Simulation summary

Sr3Ta2O8 (space group C2/c), at 300 K by r2SCAN -> grain-interior phonon thermal conductivity parallel to a at 100 nm grain size 2.5 W/(m·K), b-axis lattice thermal conductivity of a single 100 nm grain 2.2 W/(m·K), c-axis lattice thermal conductivity of a single 100 nm grain 3.1 W/(m·K)
AgZnAsS3 (space group Cc), at 300 K by r2SCAN -> grain-interior phonon thermal conductivity parallel to a at 100 nm grain size 0.63 W/(m·K), b-axis lattice thermal conductivity of a single 100 nm grain 0.47 W/(m·K), c-axis lattice thermal conductivity of a single 100 nm grain 0.52 W/(m·K)
Ba2Zr7O16 (space group R-3), at 600 K by r2SCAN -> grain-interior phonon thermal conductivity parallel to a at 100 nm grain size 2.4 W/(m·K), b-axis lattice thermal conductivity of a single 100 nm grain 2.4 W/(m·K), c-axis lattice thermal conductivity of a single 100 nm grain 2.5 W/(m·K)
GeTe2F12 (space group Pnnm), at 300 K by r2SCAN+rVV10 -> grain-interior phonon thermal conductivity parallel to a at 100 nm grain size 0.45 W/(m·K), b-axis lattice thermal conductivity of a single 100 nm grain 0.77 W/(m·K), c-axis lattice thermal conductivity of a single 100 nm grain 0.82 W/(m·K)